Simulation summary

orthorhombic PtCoW₂P₂ (Pmn2₁), ε_biax = -0.5% in the (001) plane
functional: vdW-DF
density of states within about 0.4 eV of the Fermi level: 0.615 states/eV per atom

trigonal Mo₃TaS₄Se₄ (P3m1), ε_biax = +1% in the (0001) plane
functional: GFN1-xTB (tight binding)
remark: doubtful: it relaxed to a cell whose proportions differ from the given one's by over 8%
density of states within about 0.4 eV of the Fermi level: 0.274 states/eV per atom
energy relative to the unstrained cell: 2.074 meV/atom
mean in-plane stress, positive in tension: 1.699 GPa

orthorhombic TiWHf₂O₈ (Cmm2), uniaxial [001] strain of -3.6%, laterally clamped
functional: optB88-vdW
density of states within about 0.4 eV of the Fermi level: 0.367 states/eV per atom
spin polarisation near the Fermi level: 39.19 %
largest spin moment on one atom: 0.867 μB

cubic osmium diselenide (Pa3̄), ε_biax = -3.6% in the (001) plane
functional: LDA
density of states within about 0.4 eV of the Fermi level: 0.081 states/eV per atom

orthorhombic Pd₃Ca₂SrO₆ (Cmmm)
functional: r2SCAN
density of states within about 0.4 eV of the Fermi level: 0.308 states/eV per atom

tetragonal Ti₂TaBa₃O₉ (P4/mmm)
functional: LDA
density of states within about 0.4 eV of the Fermi level: 0.190 states/eV per atom

hexagonal Nb₅TaN₆ (P6̄2m), ε_biax = +0.8% in the (0001) plane
functional: PBEsol
density of states within about 0.4 eV of the Fermi level: 0.213 states/eV per atom
energy relative to the unstrained cell: 2.864 meV/atom
mean in-plane stress, positive in tension: 5.775 GPa

thiospinel CoNi2S4 (Fd-3m)
functional: r2SCAN
density of states within about 0.4 eV of the Fermi level: 0.485 states/eV per atom

orthorhombic Ir₃RuSi₈ (Cmmm)
functional: PBE
density of states within about 0.4 eV of the Fermi level: 0.430 states/eV per atom

trigonal NbHf₅N₆ (P3̄m1)
functional: PBE
density of states within about 0.4 eV of the Fermi level: 0.325 states/eV per atom

tetragonal Ni₃Co₄Fe₇ (P4mm), under +2.25% shear between [110] and [001]
functional: PBEsol
density of states within about 0.4 eV of the Fermi level: 1.058 states/eV per atom
spin polarisation near the Fermi level: -67.99 %
largest spin moment on one atom: 2.705 μB
energy relative to the unstrained cell: 2.131 meV/atom
shear stress: 2.756 GPa

hexagonal AlHf₆SiC₄ (P6̄m2)
functional: SCAN
density of states within about 0.4 eV of the Fermi level: 0.245 states/eV per atom

tetragonal NbWO₄ (P4̄2₁m)
functional: PBEsol
density of states within about 0.4 eV of the Fermi level: 0.390 states/eV per atom

trigonal ReMo₃S₅Se₃ (P3m1), ε_biax = +0.8% in the (0001) plane
functional: PBE+D3(BJ)
remark: doubtful
density of states within about 0.4 eV of the Fermi level: 0.244 states/eV per atom
spin polarisation near the Fermi level: 18.76 %

hexagonal Pb₄Hg₃InNa₈ (P6̄m2)
functional: r2SCAN
density of states within about 0.4 eV of the Fermi level: 0.264 states/eV per atom

cubic iron(II,III) oxide, ε_biax = -1.6% in the (001) plane
functional: PBE
density of states within about 0.4 eV of the Fermi level: 0.493 states/eV per atom
largest spin moment on one atom: 3.493 μB
measured: unstrained Fe3O4 (Fd-3m): ordered moment = 3.6 μB (single crystal, for Fe, 298 K, B (octahedral) site, possibly 1.2% Ti, room temperature uncertain)

Hf3Zr3Al6C10 (P3m1), at 10 GPa
functional: PBEsol
density of states within about 0.4 eV of the Fermi level: 0.088 states/eV per atom

monoclinic InTlMg₁₀ (C2), ε_biax = -3.6% in the (001) plane
functional: r2SCAN
density of states within about 0.4 eV of the Fermi level: 0.357 states/eV per atom
mean in-plane stress, positive in tension: -2.285 GPa

HfZr2TiSi4 (Pm), -3% biaxial strain in the (001) plane
functional: PBEsol
remark: doubtful: the average over energy may be far from the value at the Fermi level itself, and can even change the other way
density of states within about 0.4 eV of the Fermi level: 0.331 states/eV per atom

triclinic GaAl₂InN₃Sb (P1)
functional: SCAN
density of states within about 0.4 eV of the Fermi level: 0.130 states/eV per atom

orthorhombic B₆N₅As (Amm2)
functional: revPBE+D3(BJ)
density of states within about 0.4 eV of the Fermi level: 0.085 states/eV per atom

trigonal Al₅Nb (P3̄m1)
functional: PBE
density of states within about 0.4 eV of the Fermi level: 0.482 states/eV per atom

orthorhombic V₂HfWO₈ (Cmmm), opposite spins on successive (001) layers
functional: LDA
density of states within about 0.4 eV of the Fermi level: 0.665 states/eV per atom
largest spin moment on one atom: 1.009 μB
energy relative to the ferromagnetic start: 50.45 meV per V atom

Pd2TeSe3 (P21), -0.75% biaxial strain in the (010) plane
functional: PBEsol
density of states within about 0.4 eV of the Fermi level: 0.562 states/eV per atom
energy relative to the unstrained cell: 0.713 meV/atom
mean in-plane stress, positive in tension: -0.785 GPa

TaNb3V2N6 (P3m1), +1.5% biaxial strain in the (0001) plane, other dimensions held
functional: SCAN
density of states within about 0.4 eV of the Fermi level: 0.160 states/eV per atom

monoclinic NiPtSi₂ (P2₁), ε_biax = +2% in the (001) plane
functional: PBEsol
density of states within about 0.4 eV of the Fermi level: 0.296 states/eV per atom
mean in-plane stress, positive in tension: 3.661 GPa

tetragonal NbTiO₄ (I4₁md)
functional: PBE
remark: doubtful
density of states within about 0.4 eV of the Fermi level: 0.504 states/eV per atom
spin polarisation near the Fermi level: 32.49 %

orthorhombic Pd₂Pt₃Fe (Pmmm)
functional: WC
remark: doubtful: the average over energy may be far from the value at the Fermi level itself, and can even change the other way
density of states within about 0.4 eV of the Fermi level: 1.170 states/eV per atom
spin polarisation near the Fermi level: -12.17 %

monoclinic Ti₃CN₂ (C2/m), ordered, space group C2/m
functional: PBEsol
density of states within about 0.4 eV of the Fermi level: 0.336 states/eV per atom
energy relative to the C2/c order: 1.644 meV/atom

orthorhombic Ni₅Pt₃CoFe₃ (Pmm2), (001) in-plane biaxial strain of -2.25%, no out-of-plane cell relaxation
functional: PBE
density of states within about 0.4 eV of the Fermi level: 0.871 states/eV per atom
spin polarisation near the Fermi level: -49.55 %
largest spin moment on one atom: 2.929 μB
energy relative to the unstrained cell: 19.16 meV/atom
mean in-plane stress, positive in tension: -11.37 GPa

cubic NiPd (Fd3̄m)
functional: PBE
density of states within about 0.4 eV of the Fermi level: 1.455 states/eV per atom
spin polarisation near the Fermi level: -63.80 %
largest spin moment on one atom: 0.815 μB

CoIrNi2Si8 (R-3m), -1% uniaxial strain along [0001]
functional: r2SCAN
density of states within about 0.4 eV of the Fermi level: 0.181 states/eV per atom